Computed values

Formula	System	Method	Remark	Result
a bilayer of HfSSe (S-Hf-Se from the bottom) on SnS2 in AbC BaC stacking	sites lettered from the bottom, anions in capitals, strained to a common lattice	HSE06-D3(BJ) on r²SCAN+rVV10 geometries	not checked against measurements; sensitive to the layer spacing, which this method didn't relax	energy referenced to the AbC AcB stacking order -14.55 meV per unit cell
MgO (magnesium oxide)	Mg vacancy neighboring substitutional Ga on the Mg site, charge +2, spin 3/2, about C2v symmetry, nucleus: O with 5 Mg at 2.13 to 2.23 Å, with the most spin, mean of 2 alike	r²SCAN on HSE06 geometries	in a test radical the isotropic part was over 25% off the all-electron value	¹⁷O hyperfine coupling (A<sub>xx</sub> + A<sub>yy</sub> + A<sub>zz</sub>)/3 -26.2 MHz; anisotropic ¹⁷O hyperfine coupling constant b (A∥ = a + 2b) -30.8 MHz
amorphous 1:1:2 indium-gallium-zinc oxide	O atom (neighbours Zn at 2.15 Å (which has 4 O), In at 2.15 Å (6 O), In at 2.17 Å (6 O), In at 2.18 Å (4 O); 3.43 Å from the defect) at an O vacancy holding one H (charge 0; as H on metal; the missing O was bonded to 3 In and 1 Zn; nearest metals Zn at 1.9 Å, In at 2.0 Å, In at 2.3 Å, In at 2.6 Å and Zn at 3.7 Å)	LAK on r²SCAN geometries	a learned potential made the glass; it may ionize in a larger cell; this form is never the stable one in HSE06	s-channel spin population in the atom's projector augmented-wave sphere 0.007 electrons; atomic p spin population (PAW sphere) 0.053 electrons
OH-terminated m-HfO<sub>2</sub>(-111) (terminal OH: 2.3 nm⁻², bridging OH: 2.3 nm⁻²)	Cl atom (in Cl4W; bonded to W, and to Hf of the surface; Cl-W 2.44 Å, Cl-surface Hf 2.73 Å; one of 2 alike) of the adsorbed product of the step O-H* + WCl5 → O-WCl4* + HCl, coverage 0.76 per nm²	PBEsol ΔSCF on r²SCAN+rVV10 geometries	not checked against measurements; the product may have lower forms	Cl 2p3/2 binding energy shift relative to Cl bonded to H in gas-phase HCl -3.43 eV